With r2SCAN+D4, we obtain for Ga8Si48Te7 (R3m) a density of 3.29 g/cm³ and an energy above competing phases of 46 meV/atom. Calculations on GaAg5Si2O8 (P-4) with DFT (r2SCAN) yield a density of 6.05 g/cm³, an energy above competing phases of 58 meV/atom and a cohesive energy of 4.55 eV/atom. Calculations on the rhodium hydride Rh8H7 (Fm-3m) with DFT (PBEsol) yield a density of 11.06 g/cm³, an energy above competing phases of 43 meV/atom and a states at Fermi level of 1.31 per eV per atom. With DFT (r2SCAN), we obtain for K5Mo3O11(OH) (P-1) a density of 3.16 g/cm³, an energy above competing phases of 29 meV/atom and a cohesive energy of 4.90 eV/atom. With hybrid DFT (HSE06), we obtain for SrGd11Cu3ThO24 (P1) a density of 7.79 g/cm³ and an energy above competing phases of 66 meV/atom. With r2SCAN+rVV10, we obtain for B5C6N5 (P-6m2) a density of 2.32 g/cm³, an energy above competing phases of 4 meV/atom, a cohesive energy of 7.24 eV/atom and a states at Fermi level of 0.00 per eV per atom. Calculations on BaPd2Ga2 (Fddd) with DFT (PBEsol) yield a density of 7.41 g/cm³, an energy above competing phases of 47 meV/atom and a states at Fermi level of 0.55 per eV per atom. With DFT (r2SCAN), we obtain for MgRhO3 (R-3) a density of 5.57 g/cm³, a cohesive energy of 4.80 eV/atom and a states at Fermi level of 0.59 per eV per atom. With DFT (r2SCAN), we obtain for the scandium cobalt antimonide Sc4CoSb4 (P-43m) a density of 5.66 g/cm³, a cohesive energy of 4.37 eV/atom and a states at Fermi level of 0.36 per eV per atom. Calculations on InGa3Te4 (I422) with r2SCAN+rVV10 yield a density of 6.02 g/cm³, an energy above competing phases of 134 meV/atom and a cohesive energy of 3.01 eV/atom. With DFT (r2SCAN), we obtain for CuLa2LiO2Te2 (P-4m2) a density of 6.31 g/cm³, an energy above competing phases of 0 meV/atom and a cohesive energy of 5.25 eV/atom. With r2SCAN+rVV10, we obtain for Ca3GeSe2S2 (Cc) a density of 3.55 g/cm³ and a cohesive energy of 4.63 eV/atom.